Within GGA-PBEsol, the YFeGe₂ (11-20) surface (R-3m) (8.0-Å-thick slab) (remark: not the ground state; doubtful) is found to have a mean distance to the nearest neighbour of 2.512 Å, a distance between the film's outermost nuclei of 6.302 Å and a shortest distance between two atoms of 2.385 Å. the BaSnS₃ (010) surface (Pnma) (5.9-Å-thick slab) was studied in HSE06, where its mean distance to the nearest neighbour equals 2.523 Å, its distance between the film's outermost nuclei equals 6.363 Å and its shortest distance between two atoms equals 2.321 Å. Within GGA-PBEsol, a thin (100)-oriented layer of Ba₂SrS₃ (~11 Å slab cut parallel to {110} of the cubic parent structure, with Pb occupying the outermost Ba sites) is found to have a mean distance to the nearest neighbour of 2.923 Å, a height between the outermost atoms of 8.627 Å and a distance from a replaced site to the nearest atom of the rest of the film of 2.793 Å. The (001) surface of WPt12 (Im-3) (11.1 Å film) was studied in r²SCAN, where its mean distance to the nearest neighbour equals 2.635 Å, its distance between the film's outermost nuclei equals 9.865 Å and its shortest distance between two atoms equals 2.609 Å.